When a (10-1)-oriented surface of MgSn5Te6 (space group C2/m, monoclinic) (terminated by Te over MgSn5Te4) is calculated with r2SCAN+rVV10, the outward relaxation of surface Te atoms relative to the slab center is -0.02 Å. When a (110)-oriented surface of La3BiO7 (space group Cmcm, orthorhombic) (terminated by half a plane of La2Bi2 over 3 O) is calculated with DFT-r2SCAN, the outward relaxation of surface La atoms relative to the slab center is -0.25 Å and the outward relaxation of surface Bi atoms relative to the slab center is 0.10 Å. When a (100)-oriented surface of SrSc2O4 (strontium scandate) (space group Cmcm, orthorhombic) (terminated by SrSc2O4 over SrSc2O4) is calculated with DFT-r2SCAN, the outward relaxation of surface Sr atoms relative to the slab center is 0.21 Å and the outward relaxation of surface Sc atoms relative to the slab center is -0.26 Å. We ran DFT-r2SCAN on a (310)-oriented surface of cubic perovskite PTO (terminated by half a plane of O over PbTiO) and found that its outward relaxation of surface O atoms relative to the slab center is -0.08 Å. When a (001)-oriented surface of AgNi(SO4)2 (space group P-1, triclinic) (terminated by half a plane of Ag over O) is calculated with DFT-r2SCAN, the outward relaxation of surface Ag atoms relative to the slab center is -0.34 Å. When a (110)-oriented surface of Zr8O3N (space group C2/m, monoclinic) (terminated by half a plane of O over 2 Zr) is calculated with DFT-r2SCAN, the outward relaxation of surface O atoms relative to the slab center is -0.28 Å. When a (012)-oriented surface of NiCu (space group Pmmn, orthorhombic) (terminated by NiCu over NiCu) is calculated with DFT-r2SCAN, the outward relaxation of surface Ni atoms relative to the slab center is -0.06 Å and the outward relaxation of surface Cu atoms relative to the slab center is 0.02 Å. We ran DFT-r2SCAN on the (010) surface of RbNaTiO3 (space group C2/c) (ending in Rb over O) and found that its outward relaxation of surface Rb atoms relative to the slab center is -0.12 Å. When a (001)-oriented surface of Na3BS3 (sodium orthothioborate) (space group C2/c, monoclinic) (terminated by half a plane of Na over BS3) is calculated with DFT-r2SCAN, the outward relaxation of surface Na atoms relative to the slab center is -0.78 Å. We ran DFT-r2SCAN on a (20-1)-oriented surface of TlTi5Se8 (space group C2/m, monoclinic) (terminated by half a plane of Tl over Se) and found that its outward relaxation of surface Tl atoms relative to the slab center is -0.53 Å. When a (100)-oriented surface of RbH2PO3 (rubidium dihydrogen phosphite) (space group P2_1/c, monoclinic) (terminated by H over HO, P (out of RbPO), half a plane of O, RbO (out of RbPO), H and O) is calculated with DFT-r2SCAN, the outward relaxation of surface H atoms relative to the slab center is -0.11 Å. We ran DFT-r2SCAN on a (010)-oriented surface of Sr2V2O7 (strontium pyrovanadate) (space group C2/m, monoclinic) (terminated by Sr over 2 O) and found that its outward relaxation of surface Sr atoms relative to the slab center is -0.29 Å. When a (100)-oriented surface of Ruddlesden-Popper Ba4Zr3S10 (space group I4/mmm, tetragonal) (terminated by Ba4Zr3S10 over Ba4Zr3S10) is calculated with r2SCAN+rVV10, the outward relaxation of surface Zr atoms relative to the slab center is -0.09 Å and the outward relaxation of surface Ba atoms relative to the slab center is -0.42 Å. We ran DFT-r2SCAN on a (001)-oriented surface of Pr2SiO4(CN2) (space group P-1, triclinic) (terminated by ON over Pr) and found that its outward relaxation of surface N atoms relative to the slab center is -0.08 Å and its outward relaxation of surface O atoms relative to the slab center is -0.01 Å. When the (100) surface of Rb2MoS4 (space group Pnma) (ending in S over Rb) is calculated with r2SCAN+rVV10, the outward relaxation of surface S atoms relative to the slab center is -0.08 Å. We ran DFT-r2SCAN on a (110)-oriented surface of Mn3As (space group Cmcm, orthorhombic) (terminated by Mn over As) and found that its outward relaxation of surface Mn atoms relative to the slab center is 0.10 Å.